{"compound": "τ-MnAl", "space_group": "P4/mmm, #123", "method": "GGA-PBEsol", "density of states N(E) averaged over approximately E_F ± 0.4 eV [states/eV per atom]": 0.595, "spin polarisation near the Fermi level [%]": -40.16, "maximum site-projected spin moment [Bohr magnetons]": 2.221, "experimental value": "MnAl (τ, P4/mmm): ordered moment 1.94 μB (for Mn)"}
{"compound": "CaMgLa2", "space_group": "P4/mmm", "system": "(110) surface, 14.1 Å film", "method": "r²SCAN", "surface formation energy [J m⁻²]": 0.7}
{"compound": "Sr3Cu2Sn7", "space_group": "P2/m, #10", "system": "neutral Cu vacancy defect, cell size N_atoms = 24", "method": "r²SCAN", "mean radial shift ⟨Δr⟩ of the defect's first neighbours (negative if inward) [Å]": -0.130, "maximum change in position of a host atom [Å]": 0.286}
{"compound": "InAl2GaAs2P2", "space_group": "Pmm2, #25", "method": "PET-OMat-S (machine-learned potential)", "volume per atom [Å^3/atom]": 23}
{"compound": "ringwoodite (Mg2SiO4)", "system": "C incorporated on the O sublattice, sublattice concentration 1/32", "method": "r²SCAN", "cell spin magnetic moment [Bohr magnetons]": 2, "maximum site-projected spin moment [Bohr magnetons]": 1.031}
{"compound": "NaBa2RuO6", "system": "(110) film, about 12 Å thick, with N for the outermost O", "method": "HSE", "remark": "doubtful", "calculated band-gap energy [eV]": 0.6}
{"compound": "MgCd4SeTe4", "space_group": "Cm", "system": "(010) surface, 9.1 Å film", "method": "GGA-PBEsol", "CBM depth below vacuum [eV]": 3.9}
{"compound": "ordered SnS0.25Se1.75", "space_group": "Cm, #8", "method": "HSE03", "calculated band-gap energy [eV]": 1.2}
{"compound": "NaRuPb2O6", "space_group": "P2_1/c, #14", "system": "(0 0 1) face, 8.1-Å-thick slab", "method": "GGA-PBEsol", "remark": "doubtful: the cells may differ in a second way, such as a distortion that only some of them made, so their differences needn't come from the stated change", "density of states N(E) averaged over approximately E_F ± 0.2 eV [states/eV per atom]": 0.228, "spin polarisation near the Fermi level [%]": 76.35, "maximum site-projected spin moment [Bohr magnetons]": 0.510}
{"compound": "HfMo2Ga2", "system": "film with its surfaces parallel to the (100) planes, slab thickness of about 10 Å, indexed in the ordered cell, Ga atoms nearest the surface replaced with In", "method": "r²SCAN", "calculated band-gap energy [eV]": 0.0}
{"compound": "Hf3Cu6Ga5", "space_group": "C2/m, #12", "system": "neutral Ga vacancy defect (8-fold site), 28-atom cell, chemical potentials of the pure elements", "method": "GGA-PBEsol", "energy of formation [eV]": 2.4}
{"compound": "Sn6Si5C", "space_group": "Cm, #8", "method": "r²SCAN", "formation enthalpy [eV per atom]": 0.3}
{"compound": "ordered Hf0.375Zr0.625N", "space_group": "P-1, #2", "system": "neutral Zr vacancy defect (site 2 of 3), 32-atom cell, chemical potentials of the pure elements", "method": "HSE", "remark": "doubtful: it includes the strain energy of another functional's geometry", "energy of formation [eV]": 2.7}
{"compound": "Cu3Au-type MnPd3", "system": "(1 1 1) face, 6.7-Å-thick slab", "method": "HISS", "magnetic moment per atom [μB per atom]": 1.3}
{"compound": "ordered HfAs0.5P0.5", "space_group": "R3m, #160", "system": "(11-20) face, 9.1-Å-thick slab", "method": "HSE", "remark": "doubtful: it includes the strain energy of another functional's geometry", "surface formation energy [J m⁻²]": 1.9}
{"compound": "MgCd4S3Se2", "space_group": "P1, #1", "system": "neutral Mg-on-Cd antisite (next to 3 S and 1 Se), cell size N_atoms = 30", "method": "HISS", "calculated largest spacing between adjacent energy levels near the Fermi level [eV]": 2.249, "calculated electronic gap between occupied and empty levels [eV]": 2.249}